Compound; Space group; measured; Theory; Result
tetragonal BiOI; P4/nmm; density = 7.922 g/cm³ (tetragonal, 298 K); r2SCAN+rVV10; "mass density 7.94 g/cm^3; energy above the convex hull of competing phases -45 meV/atom; cohesive energy (E_coh) 3.38 eV/atom"
AlPr3N; Pm-3m; -; r2SCAN+rVV10; "mass density 6.05 g/cm^3; energy above the convex hull of competing phases -50 meV/atom; electronic density of states at the Fermi level N(EF) 0.36 per eV per atom"
CaPdC3; P6/mmm; -; DFT-r2SCAN; "mass density 4.41 g/cm^3; energy above the convex hull of competing phases 21 meV/atom; cohesive energy (E_coh) 6.07 eV/atom; electronic density of states at the Fermi level N(EF) 0.37 per eV per atom"
Al2Zn4AgLiO8; Pm; -; DFT-r2SCAN; "mass density 4.99 g/cm^3; energy above the convex hull of competing phases 52 meV/atom; cohesive energy (E_coh) 4.57 eV/atom"
niobium oxide trifluoride; Imm2; -; r2SCAN+rVV10; "mass density 4.30 g/cm^3; energy above the convex hull of competing phases 71 meV/atom; cohesive energy (E_coh) 5.67 eV/atom"
Nb3InC2; P63/mmc; -; DFT-r2SCAN; "mass density 8.13 g/cm^3; energy above the convex hull of competing phases -7 meV/atom; cohesive energy (E_coh) 6.74 eV/atom; electronic density of states at the Fermi level N(EF) 0.36 per eV per atom"
Li4OBrCl; P4/nmm; -; DFT-r2SCAN; "mass density 2.67 g/cm^3; energy above the convex hull of competing phases 15 meV/atom; cohesive energy (E_coh) 3.60 eV/atom"
TiZr2N4; Fd-3m; -; DFT-r2SCAN; "mass density 5.32 g/cm^3; energy above the convex hull of competing phases 147 meV/atom; cohesive energy (E_coh) 6.66 eV/atom"
In2SeS2; Cm; -; r2SCAN+rVV10; "mass density 5.24 g/cm^3; energy above the convex hull of competing phases 30 meV/atom; cohesive energy (E_coh) 3.52 eV/atom"
D019 Ir3W; -; -; DFT-r2SCAN; "mass density 21.88 g/cm^3; energy above the convex hull of competing phases -65 meV/atom; cohesive energy (E_coh) 7.69 eV/atom; electronic density of states at the Fermi level N(EF) 0.50 per eV per atom"
W2MnNaO8; P-1; -; DFT-r2SCAN; "mass density 6.74 g/cm^3; energy above the convex hull of competing phases 1 meV/atom; cohesive energy (E_coh) 5.87 eV/atom"
Be2CdSe3; Fdd2; -; DFT-r2SCAN; "mass density 4.96 g/cm^3; energy above the convex hull of competing phases 51 meV/atom; cohesive energy (E_coh) 3.54 eV/atom"